Q: What does r2SCAN give for the (100) face of tetragonal Co3PdNi3 (#107) (6.3 Å thin film)?
A: The surface energy per unit area is 2.3 J m⁻².

Q: What does HSE06 give for tetragonal AcZnPO (#129)?
A: The cell length a is 4.119 angstrom, the unit cell dimension c is 9.185 angstrom, the mass per unit volume is 7.234 g cm⁻³, the mean nearest-neighbor separation is 2.473 angstrom and the closest atom–atom distance is 2.441 angstrom.